r2SCAN run on VCo3In2 [P4/mmm] finished: average spin moment ms per V site including the moments it induces = 0.23 μ_B
r²SCAN+U run on MnTeO4 [P21/c] finished: average spin moment ms per Mn site including the moments it induces = 5 μ_B
r²SCAN+U run on RbCr(C2O4)2·2H2O [C2/m] finished: average spin moment ms per Cr site including the moments it induces = 3 μ_B
r2SCAN run on CaMnAl9 [P63/mmc] (remark: With all its spins parallel, the crystal lies 42 meV per spin above this order in r2SCAN, which is far more than in the model. So its spins don't follow the model, and none of these values can be relied on) finished: average spin moment ms per Mn site including the moments it induces = 1.55 μ_B
r²SCAN+U+rVV10 run on RbCaTiBr6 [C2/c] finished: average spin moment ms per Ti site including the moments it induces = 1 μ_B
r²SCAN+U run on YMo2F11 [Ibam] finished: average spin moment ms per Mo site including the moments it induces = 2 μ_B
r2SCAN run on TlSrFe2Cl8 [C2/m] finished: average spin moment ms per Fe site including the moments it induces = 4.49 μ_B
r2SCAN run on Sr2OsO5 [Pnma] (remark: With all its spins parallel, the crystal lies 57 meV per spin above this order in r2SCAN, which is far more than in the model. So its spins don't follow the model, and none of these values can be relied on) finished: average spin moment ms per Os site including the moments it induces = 1.71 μ_B
r2SCAN run on MnAsSe [P21/c] finished: average spin moment ms per Mn site including the moments it induces = 4 μ_B
r2SCAN run on ScCoRuIn [F-43m] finished: average spin moment ms per Co site including the moments it induces = 0.80 μ_B
r2SCAN run on Ti2VNiIr2Al2 [P-4m2] finished: average spin moment ms per V site including the moments it induces = 2.58 μ_B, average spin moment ms per Ni site including the moments it induces = 1.06 μ_B
r2SCAN run on VCo2Cu [Fm-3m] finished: average spin moment ms per Co site including the moments it induces = 0.95 μ_B
r2SCAN run on Ti2VAl [Cmcm] finished: average spin moment ms per V site including the moments it induces = 1.88 μ_B
r²SCAN+rVV10 run on BaGdCuTe2Se [Cmcm] finished: average spin moment ms per Gd site including the moments it induces = 7 μ_B
r2SCAN run on LTO Nd2NiO4 finished: average spin moment ms per Ni site including the moments it induces = 1.82 μ_B
r2SCAN run on SrRh(PO4)2 [C2/m] finished: average spin moment ms per Rh site including the moments it induces = 1 μ_B
r²SCAN+U run on RbSnMoF6 [Imma] finished: average spin moment ms per Mo site including the moments it induces = 3 μ_B
r2SCAN run on 4H-BaMnO3 [P63/mmc] finished: average spin moment ms per Mn site including the moments it induces = 2.86 μ_B
r²SCAN+U run on Ca2ZnFeSi4O12 [C2] finished: average spin moment ms per Fe site including the moments it induces = 4 μ_B
r2SCAN run on MoCr2Ir5 [Fmm2] finished: average spin moment ms per Cr site including the moments it induces = 1.96 μ_B
r²SCAN+U+rVV10 run on Rb2NaTiCl6 [Immm] finished: average spin moment ms per Ti site including the moments it induces = 1 μ_B
r2SCAN run on Y2WCrC3 [Cm] finished: average spin moment ms per Cr site including the moments it induces = 0.92 μ_B
r²SCAN+U+rVV10 run on MnMo2F12 [P-1] finished: average spin moment ms per Mn site including the moments it induces = 5 μ_B, average spin moment ms per Mo site including the moments it induces = 1 μ_B
r2SCAN run on CoAuSb2 [P-3m1] finished: average spin moment ms per Co site including the moments it induces = 0.56 μ_B
r2SCAN run on ordered V3Sn0.5Si0.5 [Pm-3] finished: average spin moment ms per V site including the moments it induces = 0.23 μ_B
r2SCAN run on Nd2Co2SiC [Immm] (remark: With all its spins parallel, the crystal lies 22 meV per spin above this order in r2SCAN, which is far less than in the model. So its spins don't follow the model, and none of these values can be relied on) finished: average spin moment ms per Co site including the moments it induces = 0.70 μ_B
r2SCAN run on CuFeCr4Se8 [F-43m] finished: average spin moment ms per Fe site including the moments it induces = 4.35 μ_B, average spin moment ms per Cr site including the moments it induces = 2.85 μ_B
r²SCAN+U run on Tl2FeVF6 [I4/mmm] finished: average spin moment ms per Fe site including the moments it induces = 4 μ_B, average spin moment ms per V site including the moments it induces = 3 μ_B
r²SCAN+U run on LaCuMgFeO6 [Pc] finished: average spin moment ms per Fe site including the moments it induces = 4 μ_B
r²SCAN+U run on EuZn5 [P6/mmm] finished: average spin moment ms per Eu site including the moments it induces = 7.25 μ_B
r2SCAN run on VPd2 [Immm] finished: average spin moment ms per V site including the moments it induces = 1.61 μ_B
r2SCAN run on quadruple perovskite LaCu3Cr4O12 finished: average spin moment ms per Cr site including the moments it induces = 2.6 μ_B